Computed values

Crystal & Case & Theory & Remark & Built-in bias V$_{bi}$ (TE minus BE electron barrier, D = 0) [V] \\
\hline
a shorted capacitor of wurtzite Al0.67Sc0.33N (0001) between Al(111) electrodes & 8 cation planes thick, ordered alloy with zigzag chains of the rarer cation, fcc Al strained to fit the film, abrupt single-domain model, with 1/3 N added for each outermost cation at its top interface & PBEsol on r²SCAN+rVV10 geometries & not checked against measurements; an electrode reconstructed; such voltages were far off in lab checks, mostly with the wrong sign & -0.13 \\
zero-bias MIM junction of FE Hf$_{0.5}$Zr$_{0.5}$O$_2$(001) (Pca2_1) with Mo(110) on both sides & 8 cation planes thick, ordered alloy, bcc Mo strained to fit the film, abrupt single-domain model, polarization counted from cubic fluorite, with Ti in place of all the outermost cations at its top interface & RPBE on r²SCAN+rVV10 geometries & not checked against measurements; such voltages were far off in lab checks, mostly with the wrong sign & 0.01 \\
a shorted capacitor of polar (Pca21) Hf0.5Zr0.5O2 (001) between W(110) electrodes & 8 cation planes thick, ordered alloy, bcc W strained to fit the film, abrupt single-domain model, polarization counted from cubic fluorite, with 1/2 O added for each outermost cation at its top interface & RPBE on r²SCAN+rVV10 geometries & not checked against measurements; such voltages were far off in lab checks, mostly with the wrong sign & -0.15 \\
short-circuited metal-insulator-metal stack (metal: Pt(111), insulator: wurtzite Al$_{0.67}$Sc$_{0.33}$N(0001)) & 8 cation planes thick, ordered alloy with zigzag chains of the rarer cation, fcc Pt strained to fit the film, abrupt single-domain model, with 1/3 N removed and 1/3 O added for each outermost cation at its top interface & r²SCAN+rVV10 & not checked against measurements; such voltages were far off in lab checks, mostly with the wrong sign & -0.27 \\